Simulation summary

At the r2SCAN+rVV10 level, zinc blende ZnO with uncompensated vacancies on 4.17% of the O sites (stress-free, Zn48O46 cell) shows a crystal volume per cation-sublattice site of 22.94 Å^3.
According to PBEsol on HSE06 geometries, a complex of a boron dopant on a silicon site and a tin dopant on a silicon site (B<sub>Si</sub>–Sn<sub>Si</sub>) in alpha-quartz silicon(IV) oxide (charge 0, spin 1/2, about C1 symmetry, nucleus: Si with 4 O at 1.60 to 1.65 Å, 3.11 Å from the atom with the most spin) (remark: the isotropic part lacks core polarization) has a ²⁹Si isotropic hyperfine coupling constant of 13.4 MHz and a ²⁹Si anisotropic hyperfine parameter b (with A∥ = a + 2b) of -0.66 MHz.
According to r2SCAN+rVV10, the reaction Si-H + H2O → Si-OH + H2 of one molecule with one Si-H bond in H<sub>12</sub>Si<sub>108</sub> model of a-Si:H with 10% H (lowest found in a search over such bonds) (remark: this method missed its lab check on reaction energies; a learned potential made the glass; some cells of the glass have a lower form) has an overall reaction energy from the separated molecule and glass to the reacted glass and gaseous by-product (negative if exothermic) of -0.78 eV.
According to RPBE ΔSCF on r2SCAN+rVV10 geometries, an N atom (bonded to N, and to Si and Ti of the surface) of intact adsorbed N2O on bare C54-TiSi2(001) (coverage 0.64 per nm²) (remark: its lab check passed, but had no case like this; the thin slab distorts; the surface is metastable, as it has a lower form; at best metastable, as a reacted form is lower) has an E<sub>B</sub>(N 1s) (E<sub>F</sub> = 0, calibrated to one experimental line) of 397.41 eV.
At the LAK on r2SCAN geometries level, ZnO (space group P63mc) doped with 1.2×10²¹ cm⁻³ La (2.78% of the Zn sublattice) (periodic array of neutral dopants, at the undoped r2SCAN lattice, no spin-orbit coupling) (remark: the same calculation in HSE06 missed its lab check) shows a Fermi energy referenced to the VBM of 2.679 eV, a blue shift of the absorption edge of 1.352 eV, an optical (conductivity) effective mass of electrons of 0.473 m_e and a plasma energy E<sub>p</sub> without background dielectric screening of 1.85 eV.
According to r2SCAN+rVV10, EtOH adsorbed on bare AlN(10-10) (coverage 1.08 per nm², intact) (remark: at best metastable, as a reacted form is lower in r2SCAN+rVV10) has a net charge of the adsorbed species by Bader partitioning of -0.06 e and a vacuum-level change caused by the adsorbate of -1.12 eV.
At the HSE06 on r2SCAN geometries level, a Zn atom (with a share of the trapped electrons; neighbours O at 1.87 and 1.93 Å; nearest metal In at 2.57 Å; 2.35 Å from the defect) at an O vacancy (charge 0; the missing O was bonded to 1 In, 1 Ga and 2 Zn; nearest metals Zn at 2.1 Å, Ga at 2.2 Å, In at 2.3 Å, Zn at 2.4 Å and Zn at 3.0 Å) in low-density a-InGaZnO<sub>4</sub> model with ρ = 4.75 g·cm⁻³ (remark: such values missed their lab check; a learned potential made the glass) shows a C_Q(⁶⁷Zn) of 47.9 MHz and an electric field gradient asymmetry parameter of 0.48.
According to RPBE//rev-vdW-DF2, *CH<sub>3</sub>I → *CH<sub>3</sub> + *I on the N/Ti-terminated TiN(100) facet (remark: the reactant is unbound in this method, so this means little) has an activation barrier relative to the adsorbed reactant of 0.36 eV.